At the PBEsol ΔSCF on r²SCAN+rVV10 geometries level, a C atom (bonded to 3 H and C; one of 12 alike) of intact adsorbed Hf(OtBu)4 on clean Mo(110) (coverage 0.65 per nm²) (remark: not checked against measurements) shows a core-level C 1s binding-energy shift (relative to C bonded to 3 H and C in gaseous Hf(OtBu)4, after adding the adsorbate-free surface's work function) of -0.52 eV. According to HSE06 ΔSCF on r²SCAN+rVV10 geometries, a C atom (in C2H5O; bonded to 2 H, O and C) of the adsorbed product of the step OH* + EtOH → OEt* + H2O on hydroxylated β-Ga<sub>2</sub>O<sub>3</sub>(010) surface with 5.8 terminal and 5.8 bridging OH groups per nm² (coverage 0.73 per nm²) (remark: not checked against measurements; the product may have lower forms) has a ΔE<sub>B</sub> C 1s (ref. C bonded to 2 H, O and C in gaseous EtOH) of -1.39 eV. At the r²SCAN ΔSCF on r²SCAN+rVV10 geometries level, a C atom (in C7H6O; bonded to H and 2 C; one of 5 alike) of reacted benzaldehyde (inserted into a surface Si-O bond) on dried amorphous SiO<sub>2</sub> surface with strained, exposed Si and a free OH density of 1.4 nm⁻² (coverage 0.69 per nm²) (remark: not checked against measurements; one small patch, and a learned potential made the glass; the surface is metastable, as it has a lower form; other products may be lower) shows a core-level C 1s binding-energy shift (relative to C bonded to H and 2 C in gaseous benzaldehyde, a mean over 5 such atoms) of -0.98 eV, an initial-state part of the C 1s shift (relative to C bonded to H and 2 C in gaseous benzaldehyde, a mean over 5 such atoms) of -0.39 eV and a final-state (screening) part of the C 1s shift (relative to C bonded to H and 2 C in gaseous benzaldehyde, a mean over 5 such atoms) of -0.59 eV. According to r²SCAN ΔSCF on r²SCAN+rVV10 geometries, a C atom (bonded to H and 2 C, and to Ir of the surface; one of 4 alike) of intact adsorbed aniline on O-covered Ir(111) (0.25 ML, fcc sites, 2×2) (coverage 0.98 per nm²) (remark: not checked against measurements; a bond of the surface opens) has a core-level C 1s binding-energy shift (relative to C bonded to H and 2 C in gaseous aniline, a mean over 4 such atoms, after adding the adsorbate-free surface's work function) of 0.15 eV, an initial-state part of the C 1s shift (relative to C bonded to H and 2 C in gaseous aniline, a mean over 4 such atoms, after adding the adsorbate-free surface's work function) of 2.76 eV and a final-state (screening) part of the C 1s shift (relative to C bonded to H and 2 C in gaseous aniline, a mean over 4 such atoms, after adding the adsorbate-free surface's work function) of -2.61 eV. According to RPBE ΔSCF on r²SCAN+rVV10 geometries, a C atom (in C8H13Pt; bonded to H and 2 C, and to 3 Ta of the surface) of reacted Pt(MeCp)Me3 (split into C8H13Pt (on Ta) and CH3 (on Ta)) on bare Ta(110) (coverage 0.81 per nm²) (remark: not checked against measurements; other products may be lower) has a core-level C 1s binding-energy shift (relative to C bonded to H, 2 C and Pt in gaseous Pt(MeCp)Me3, a mean over 2 such atoms, after adding the adsorbate-free surface's work function) of -1.26 eV. According to HSE06 ΔSCF on r²SCAN+rVV10 geometries, a C atom (bonded to 3 H and C) of intact adsorbed HNEtMe on bare (0001) surface of α-Al<sub>2</sub>O<sub>3</sub> (coverage 0.73 per nm²) (remark: not checked against measurements) has a core-level C 1s binding-energy shift (relative to C bonded to 3 H and C in gaseous HNEtMe) of -0.25 eV. At the r²SCAN ΔSCF on r²SCAN+rVV10 geometries level, a C atom (bonded to 3 H and Si; one of 3 alike) of intact adsorbed SiMe3(OMe) on distorted cubic TaN(100) without adsorbates (coverage 0.65 per nm²) (remark: not checked against measurements; the thin slab distorts; the surface is metastable, as it has a lower form; the slab is probably too thin, so it may be 0.4 eV off; at best metastable, as a reacted form is lower; a charge-transfer final state, so the main line may lie higher) shows a core-level C 1s binding-energy shift (relative to C bonded to 3 H and Si in gaseous SiMe3(OMe), after adding the adsorbate-free surface's work function) of -0.36 eV and a final-state (screening) part of the C 1s shift (relative to C bonded to 3 H and Si in gaseous SiMe3(OMe), after adding the adsorbate-free surface's work function) of -1.55 eV. According to PBEsol ΔSCF on r²SCAN geometries, a C vacancy neighboring a Sc substitutional on Si in 4H-SiC (P6<sub>3</sub>mc) (4H polytype, charge +1, on the C site with 4 Si at 1.88 to 1.90 Å and the Si site with 4 C at 1.88 to 1.89 Å, atom: C with 3 Si at 1.84 to 1.85 Å and 1 Sc at 2.17 Å, 2.2 Å from the defect) (remark: such values missed their lab check) has a C 1s binding energy shift with respect to the corresponding site in the pristine bulk of -0.52 eV and a C 1s XPS chemical shift vs. the mean of all carbon sites in the defect-free crystal of -0.49 eV. According to r²SCAN ΔSCF on r²SCAN+rVV10 geometries, a C atom (bonded to 3 H and Al, and to Ge of the surface) of intact adsorbed AlMe3 on adsorbate-free Ge(100) with buckled Ge-Ge dimers in a p(2×2) arrangement (coverage 0.78 per nm²) (remark: not checked against measurements; at best metastable, as a reacted form is lower) has a ΔE<sub>B</sub>(C 1s) relative to gaseous Me3Al (reference C bound to 3 H and Al) of -0.13 eV, a C 1s XPS binding energy shift due to initial-state effects, relative to C attached to 3 H and Al in trimethylaluminum (TMA) vapor of 2.42 eV and a final-state part of the C 1s binding-energy shift vs. C bonded to 3 H and Al in gas-phase TMA of -2.55 eV. According to HSE06 ΔSCF on r²SCAN+rVV10 geometries, a C atom (bonded to 3 H and C; one of 2 alike) of intact adsorbed AlMe2(OiPr) on β-Si3N4(0001) with 6.0 OH and 6.0 NH per nm² (coverage 0.67 per nm²) (remark: not checked against measurements; the surface is metastable, as it has a lower form) has a C 1s binding energy shift relative to C bonded to 3 H and C in gas-phase AlMe2(OiPr) of -0.32 eV. At the r²SCAN ΔSCF on r²SCAN+rVV10 geometries level, a C atom (in C13H17HfO; bonded to H, 2 C and Hf; one of 8 alike) of reacted Hf(MeCp)2Me(OMe) (split into C13H17HfO (on O) and CH3 (on Ru)) on Ru(0001), with a quarter layer of O in hcp hollows (2×2) (coverage 0.57 per nm²) (remark: not checked against measurements; other products may be lower; a charge-transfer final state, so the main line may lie higher) shows a core-level C 1s binding-energy shift (relative to C bonded to H, 2 C and Hf in gaseous Hf(MeCp)2Me(OMe), a mean over 8 such atoms, after adding the adsorbate-free surface's work function) of 0.01 eV and a final-state (screening) part of the C 1s shift (relative to C bonded to H, 2 C and Hf in gaseous Hf(MeCp)2Me(OMe), a mean over 8 such atoms, after adding the adsorbate-free surface's work function) of -1.45 eV. At the HSE06 ΔSCF on r²SCAN+rVV10 geometries level, a C atom (bonded to O and Ru; one of 2 alike) of intact adsorbed RuCpEt(CO)2 on (-111)-oriented monoclinic HfO<sub>2</sub> after surface hydroxylation (2.3 × 10¹⁴ terminal and 2.3 × 10¹⁴ bridging OH groups/cm²) (coverage 0.76 per nm²) (remark: not checked against measurements) shows a core-level C 1s binding-energy shift (relative to C bonded to O and Ru in gaseous RuCpEt(CO)2) of 0.00 eV. At the PBEsol ΔSCF on r²SCAN+rVV10 geometries level, a C atom (bonded to 3 H and C) of intact adsorbed Si(nPr)(OMe)3 on clean (100) surface of TiN (coverage 0.56 per nm²) (remark: not checked against measurements; the hole is probably overscreened in this small cell) shows a core-level C 1s binding-energy shift (relative to C bonded to 3 H and C in gaseous Si(nPr)(OMe)3, after adding the adsorbate-free surface's work function) of -1.44 eV. At the RPBE ΔSCF on r²SCAN+rVV10 geometries level, a C atom (bonded to 3 H and Pt; one of 2 alike) of intact adsorbed Pt(MeCp)Me3 on clean W(110) (coverage 0.88 per nm²) (remark: not checked against measurements; partly dissociated, with a bond stretched by over 18%; at best metastable, as a reacted form is lower) shows a C 1s binding energy plus the adsorbate-free surface's work function, minus the 1s binding energy of C bonded to 3 H and Pt in gas-phase Pt(MeCp)Me3 of -1.40 eV. According to r²SCAN ΔSCF on r²SCAN+rVV10 geometries, a C atom (bonded to H and 2 C; one of 3 alike) of intact adsorbed pyridine on hydroxylated monoclinic ZrO<sub>2</sub>(-111) surface (4.5 bridging OH/nm²) (coverage 0.75 per nm²) (remark: not checked against measurements) has a ΔBE(C 1s) relative to C bonded to H and 2 C in gas-phase pyridine, 3-atom average of -0.45 eV, an initial-state part of the C 1s shift (relative to C bonded to H and 2 C in gaseous pyridine, a mean over 3 such atoms) of 0.64 eV and a final-state (screening) part of the C 1s shift (relative to C bonded to H and 2 C in gaseous pyridine, a mean over 3 such atoms) of -1.09 eV. At the r²SCAN ΔSCF on HSE06 geometries level, a C atom (bonded to 3 Si at 1.79 Å; 2.2 Å from the defect's centre; 3.9 Å into the 4H-SiC from the interface at the Si face (0001) of 4H-SiC) at a Si vacancy with added 2 H (charge -2; 3.4 Å into the 4H-SiC from the interface at the Si face (0001) of 4H-SiC) in a stack of SiO<sub>2</sub> on 4H-SiC(0001) and (000-1) (remark: atoms' shifts narrowly missed their lab check; one small model of the interface) shows a C 1s BE shift vs. the same atom without the defect of -2.56 eV.